CoH$_{3}$ (space group No. 167) was studied in GGA-PBE, where its V/N equals 5.5 Å³ per atom.
FeAl$_{2}$F$_{9}$ (space group No. 164) ((0001) plane strained biaxially by -2%) was studied in PET-OMat-S (machine-learned potential), where its V/N equals 12.7 Å³ per atom.
Within r²SCAN, TiNbRu$_{4}$IrAl$_{3}$ (space group No. 38) ((100) plane strained biaxially by -2.25%) is found to have a V/N of 13.8 Å³ per atom.
A two-dimensional crystal of InSbS$_{3}$ (at the lattice parameters of InSbSe$_{3}$) was studied in HSE06@PBE (remark: doubtful), where its E$_{vac}$ − E$_{CBM}$ equals 4.98 eV.
Experimentally, Nb2O5 (phase not stated) has a band gap of 3.4 eV (approximate). Nb$_{2}$O$_{5}$ (space group No. 55) was studied in PBE+D2, where its computed band gap equals 2.65 eV.
Experimentally, unstrained SiC (4H, P63mc) has a hole mass of 1 m_e (300 K). Within GFN1-xTB (tight binding), SiC (space group No. 156) ((10$\bar{1}$0) plane strained biaxially by -3%) is found to have a directional harmonic mean hole mass ⟨1/m$_{h}$*⟩⁻¹ of 0.828 m0, a strain-induced change in total energy of 30.09 meV/atom and an average in-plane stress (tensile positive) of -14.69 GPa.
AgCuIn (space group No. 160) was studied in LDA (remark: doubtful), where its DOS near E$_{F}$ (about ±0.2 eV) equals 0.315 states/eV per atom.
InGa$_{2}$AlO$_{6}$ (space group No. 146) (ε_[0001] = +1.5%, uniaxial) was studied in GGA-PBEsol, where its average lateral strain equals -0.316 %.